Computed values

HSE06+D3(BJ) predicts that V_Se with an added F in the near-interface region of amorphous Al2O3 on a WSe2 monolayer (1.6 Å inside the WSe2 monolayer, measured from interface 1) (remark: one site in one model; this method missed its lab check) has an isotropic W-183 hyperfine coupling constant of the atom with the largest spin density, charge state 0 of 8.5 MHz.